First-principles data

Calculations on Fe2InIrO6 (space group P-3m1) with r2SCAN, by a search for non-collinear orders yield a net magnetisation with non-collinear spins allowed of 0.00 μB per formula unit. Calculations on Fe4O5 (space group Cmcm) with r2SCAN+U, by a search for non-collinear orders yield a net magnetisation with non-collinear spins allowed of 0.00 μB per formula unit. With r2SCAN+U, by a search for non-collinear orders, we obtain for iron(II) molybdate (space group Cmmm) a net magnetisation with non-collinear spins allowed of 0.00 μB per formula unit. With r2SCAN+U, by a search for non-collinear orders, we obtain for MgMn3O4 (space group P63mc) a net magnetisation with non-collinear spins allowed of 0.00 μB per formula unit. With r2SCAN+U, by a search for non-collinear orders, we obtain for RbFe3O5 (space group Fm-3) a net magnetisation with non-collinear spins allowed of 0.00 μB per formula unit. Calculations on IrWO6 (space group R-3) with r2SCAN+U, by a search for non-collinear orders yield a net magnetisation with non-collinear spins allowed of 0.00 μB per formula unit. With r2SCAN, by a search for non-collinear orders, we obtain for CuFeTeS (space group P3m1) a net magnetisation with non-collinear spins allowed of 0.00 μB per formula unit. With r2SCAN, by a search for non-collinear orders, we obtain for Cs2Ag4CdFe6F26 (space group R-3m) a net magnetisation with non-collinear spins allowed of 0.00 μB per formula unit. With r2SCAN+U+rVV10, by a search for non-collinear orders, we obtain for CuHgO2 (space group C2/m) a net magnetisation with non-collinear spins allowed of 0.00 μB per formula unit. With r2SCAN+U+rVV10, by a search for non-collinear orders, we obtain for CaCu3Tc4O12 (space group Im-3) a net magnetisation with non-collinear spins allowed of 1.64 μB per formula unit. With r2SCAN, by a search for non-collinear orders, we obtain for calcium ferrite (space group R-3m) a net magnetisation with non-collinear spins allowed of 0.00 μB per formula unit. Calculations on CaMn2Fe14O24 (space group C2/m) with r2SCAN+U, by a search for non-collinear orders yield a net magnetisation with non-collinear spins allowed of 40.00 μB per formula unit. Calculations on hexagonal FeInO3 with r2SCAN+U+rVV10, by a search for non-collinear orders yield a net magnetisation with non-collinear spins allowed of 0.00 μB per formula unit. Calculations on Ba3MnIr3O14 (space group Cm) with r2SCAN, by a search for non-collinear orders yield a net magnetisation with non-collinear spins allowed of 0.78 μB per formula unit. Calculations on Mn2CoRu5 (space group Pmm2) with r2SCAN, by a search for non-collinear orders yield a net magnetisation with non-collinear spins allowed of 0.81 μB per formula unit. Calculations on Fe15ScO24 (space group R-3) with r2SCAN+U, by a search for non-collinear orders yield a net magnetisation with non-collinear spins allowed of 0.00 μB per formula unit.